First-principles data

When oxygen vacancy with incorporated hydrogen near the interface of amorphous SiO2 on amorphous InGaZnO4, model 2 (0.5 Å into the a-InGaZnO4 from interface 1) is calculated with DFT-HSE06 (remark: one site in one model; the passivant doesn't stay bonded at the defect; includes a wider rearrangement of the stack; this method missed its lab check), the thermodynamic charge-state transition energy (+3/+1) measured from the valence band top of amorphous InGaZnO4 is 2.45 eV.